First-principles data

At the SCAN+rVV10 level, Zr substituting for Ti in TiPdTe4 (P-3m1) (1 in 4) shows a density of states within about 0.4 eV of the Fermi level of 0.545 states/eV per atom.

According to GGA-PBEsol, titanium incorporated on the scandium sublattice (Ti_Sc) in ScAs (P6_3/mmc) (1 of 16 replaced) has a density of states within about 0.4 eV of the Fermi level of 0.274 states/eV per atom.

At the MS-PBEl level, VS2 (P4_2/mnm) shows a density of states within about 0.4 eV of the Fermi level of 0.794 states/eV per atom.

According to MS-B86bl, TiAl3 (I4/mmm) has a density of states within about 0.4 eV of the Fermi level of 0.371 states/eV per atom.

According to LDA, a neutral tin vacancy (V_Sn) in ScZrSnC (P-3m1) (32 atoms/cell) has a density of states within about 0.4 eV of the Fermi level of 0.427 states/eV per atom.

At the r²SCAN level, Ti3AlC2 (P63/mmc) shows a density of states within about 0.4 eV of the Fermi level of 0.300 states/eV per atom.

At the optPBE-vdW level, a neutral Cu vacancy (next to 1 Ca, 12 Cu and 1 Si) in CaCu11Si (P-1) (26-atom cell) shows a density of states within about 0.4 eV of the Fermi level of 0.323 states/eV per atom.

According to TM, Ge substituting for C in WMo2C3 (P-62m) (1 in 18) has a density of states within about 0.4 eV of the Fermi level of 0.234 states/eV per atom.

According to LDA, Sr4Bi2Sb (I-42d) has a density of states within about 0.4 eV of the Fermi level of 0.755 states/eV per atom.

At the GGA-PBEsol level, In substituting for Si in Zr2Rh3Si (R-3m) (1 in 4) shows a density of states within about 0.4 eV of the Fermi level of 0.694 states/eV per atom.

At the r²SCAN level, a neutral gold vacancy (V_Au) in Ti3AuN (Pm-3m) (35 atoms/cell) shows a density of states within about 0.4 eV of the Fermi level of 0.778 states/eV per atom, a spin polarisation near the Fermi level of 23.39 %, a net spin moment of the cell of 6.407 μB and a largest spin moment on one atom of 0.283 μB.

According to HSE, a neutral oxygen vacancy (V_O) (site 2 of 6) in Ca2AgTeO6 (P1) (30 atoms/cell) has a density of states within about 0.4 eV of the Fermi level of 0.102 states/eV per atom.

According to HISS, a neutral niobium vacancy (V_Nb) in NbW7 (R-3m) (32 atoms/cell) has a density of states within about 0.4 eV of the Fermi level of 0.344 states/eV per atom.

According to r²SCAN, rhodium incorporated on the aluminum sublattice (Rh_Al) in MnAl (Pm-3m) (1 of 16 replaced) has a density of states within about 0.4 eV of the Fermi level of 0.513 states/eV per atom, a spin polarisation near the Fermi level of -34.08 % and a largest spin moment on one atom of 3.545 μB.

According to v2-sregTM, RuPt2Ni2Al5 (P4mm) has a density of states within about 0.4 eV of the Fermi level of 0.388 states/eV per atom.

According to r²SCAN, arsenic incorporated on the germanium sublattice (As_Ge) in Sr2Au4Al3Ge (P-4m2) (1 of 4 replaced) has a density of states within about 0.4 eV of the Fermi level of 0.400 states/eV per atom.

According to GGA-PBEsol, a neutral copper vacancy (V_Cu) in Ca3Cu2Mn2As4 (P-3m1) (33 atoms/cell) has a density of states within about 0.4 eV of the Fermi level of 0.278 states/eV per atom, a net spin moment of the cell of 0.043 μB and a largest spin moment on one atom of 3.438 μB.

According to r²SCAN, a neutral titanium antisite on the niobium site (Ti_Nb) in TiNbC2 (P4/mmm) (32 atoms/cell) has a density of states within about 0.4 eV of the Fermi level of 0.276 states/eV per atom.

According to LDA, a neutral copper antisite on the calcium site (Cu_Ca) in Ca2CuN2 (I4/mmm) (25 atoms/cell) has a density of states within about 0.4 eV of the Fermi level of 0.515 states/eV per atom.

According to HSE, Sr4RuFe3O12 (P4/mmm) (remark: doubtful: the cells may be in different spin or electronic states, so their differences needn't come from the stated change) has a density of states within about 0.4 eV of the Fermi level of 0.027 states/eV per atom and a spin polarisation near the Fermi level of 59.87 %.

According to r²SCAN, AgS2 (Fmmm) has a density of states within about 0.4 eV of the Fermi level of 0.152 states/eV per atom.

At the AM05 level, calcium incorporated on the lanthanum sublattice (Ca_La) (site 2 of 2) in La6PSb5 (C2/m) (1 of 18 replaced) (remark: doubtful) shows a density of states within about 0.4 eV of the Fermi level of 0.336 states/eV per atom.

According to r²SCAN, barium incorporated on the strontium sublattice (Ba_Sr) (9-fold site) in Sr4Nb3O10 (I4/mmm) (1 of 8 replaced) has a density of states within about 0.4 eV of the Fermi level of 0.257 states/eV per atom.

At the r²SCAN level, neutral nitrogen in an interstitial position (N_i) in Au2Cu (P-62m) (27 atoms/cell) shows a density of states within about 0.4 eV of the Fermi level of 0.293 states/eV per atom.

At the optB88-vdW level, scandium incorporated on the titanium sublattice (Sc_Ti) in Zr2TiSi2 (P4/mbm) (1 of 6 replaced) shows a density of states within about 0.4 eV of the Fermi level of 0.847 states/eV per atom.

At the vdW-DF3-opt1 level, CaYZn10 (Pmmm) shows a density of states within about 0.4 eV of the Fermi level of 0.328 states/eV per atom.

At the MS-B86bl level, TiNiCu4Al2 (Pmmm) (in-plane biaxial strain of +1%, (010)-oriented, i.e. {100} in the tetragonal setting) shows a density of states within about 0.4 eV of the Fermi level of 0.553 states/eV per atom.

According to HISS, Ti5IrGa2 (I4/mmm) has a density of states within about 0.4 eV of the Fermi level of 0.496 states/eV per atom.

According to r2SCAN+rVV10, a neutral Sc vacancy (next to 12 Fe, 3 Mg and 1 Sc) in MgSc3Fe8 (R3m) (36-atom cell) has a density of states within about 0.4 eV of the Fermi level of 0.757 states/eV per atom, a spin polarisation near the Fermi level of -53.02 %, a net spin moment of the cell of 50.28 μB and a largest spin moment on one atom of 2.655 μB.

According to r²SCAN, a neutral iron vacancy (V_Fe) (site 1 of 5) in SrFe12O19 (P6_3/mmc) (64 atoms/cell) has a density of states within about 0.4 eV of the Fermi level of 0.308 states/eV per atom, a spin polarisation near the Fermi level of 44.25 %, a net spin moment of the cell of 112 μB and a largest spin moment on one atom of 4.109 μB.

At the r²SCAN level, neutral oxygen in an interstitial position (O_i) in Pd2Cu3 (C2/m) (30 atoms/cell) shows a density of states within about 0.4 eV of the Fermi level of 0.409 states/eV per atom.

At the GGA-PBEsol level, a neutral tin vacancy (V_Sn) (next to 4 S and 2 Te) in HfSnS2Te2 (Cm) (36 atoms/cell) (remark: doubtful: a reported test of magnetic order or of stability may not show what is said of it) shows a density of states within about 0.4 eV of the Fermi level of 0.246 states/eV per atom.